| crystal | space group | system | functional | remark | N↑ − N↓ in the atom's Voronoi cell [electrons] |
|---|---|---|---|---|---|
| o-hafnium dioxide | Pca2_1 | In_Hf, charge +1, spin 1, about C1 symmetry, nucleus: Hf with 7 O at 2.03 to 2.18 Å, 3.16 Å from the atom with the most spin | PBEsol on HSE06 geometries | a lower, rearranged state exists; the electron may be partly the host's own | -0.015 |
| 4H-carborundum | - | C_Si–Ti_Si center, 4H polytype, charge -1, spin 1/2, on the quasi-cubic site of Si and the quasi-cubic site of Si, about C1 symmetry, nucleus: Ti with 4 C at 2.05 to 2.10 Å, part of the defect and with the most spin | PBEsol on HSE06 geometries | - | 0.498 |